Computed values

Compound & Symmetry & Case & Theory & Remark & EA [eV] & lab value \\
\hline
rhombohedral ordered Ca0.5Ba0.5S (11-20) surface & #166 & thickness t = 8.5 Å & WC & - & 2.09 & - \\
GaAlN2 & P4/mmm & (110) surface, 16.6 Å film & HSE06@PBE & - & 3.11 & - \\
ordered Sn0.75Si0.25S2 & - & V_S^{0} (site 3 of 3) in a sheet, 24-atom host supercell & rev-vdW-DF2 & doubtful & 5.60 & - \\
rhombohedral GeSb2Te4 & #160 & 2D form, layer number N = 1 & HSE06 & doubtful & 4.75 & - \\
hexagonal ordered InSe0.5S0.5 & #186 & 2D form, 3-layer & LDA & doubtful & 5.56 & - \\
Tl2CdGeTe4 & I-42m & (100) surface, 12.5 Å film & PBE & - & 4.45 & - \\
tetragonal tin silicide SnSi2 (100) surface & #119 & H-terminated 8.2 Å slab & PBEsol & - & 3.75 & - \\
monoclinic InSb3Te6 & #6 & 2D form, layer number N = 1 & LDA & doubtful & 4.67 & - \\
GaSb & - & (110) film, about 11 Å thick & HSE06@PBE & - & 3.83 & - \\
rucklidgeite (PbBi2Te4) & - & 2D form, 2-layer & LAK & - & 4.05 & - \\
rhombohedral SiC (11-20) surface & #166 & thickness t = 13.9 Å & HSE06 & doubtful: the step to a band edge, which was taken from another method's bands, may not hold here & 4.91 & SiC (4H, P63mc): electron affinity = 3.5 eV (300 K) \\
orthorhombic In3PAsSb (010) surface & #44 & thickness t = 4.4 Å & HSE03 & - & 3.53 & - \\
1T-HfS2 & #164 & 2D form, 3-layer & PBE & - & 5.30 & - \\
indium phosphide InP & - & (110) face, thickness t = 6.2 Å & HSE06@PBE & - & 4.44 & electron affinity = 4.38 eV (single crystal, (110) face, photoelectric threshold minus gap) \\
trigonal ordered In0.25Ga0.5Al0.25Sb (11-20) surface & #156 & thickness t = 8.8 Å & HSE06+D3(BJ) & - & 3.70 & - \\
orthorhombic ordered In0.5Al0.5N (010) surface & #33 & thickness t = 10.0 Å & LAK & - & 3.95 & - \\